Calculated properties

When a neutral Sc monovacancy (VSc) in ScInN2 (No. 166) (28-atom cell) is calculated with DFT (r2SCAN) (remark: doubtful: the moment doesn't fit the electron count, so bands are partly filled on this k-mesh), the net spin moment of the cell is 2.731 μB and the largest spin moment on one atom is 0.212 μB.
When a Sn dopant on a Bi site (SnBi) (next to 6 S) in Bi2Sb2S3Te3 (No. 8) (1 in 6) is calculated with PBE+D3(BJ) (remark: doubtful), the net spin moment of the cell is 0.328 μB and the largest spin moment on one atom is 0.056 μB.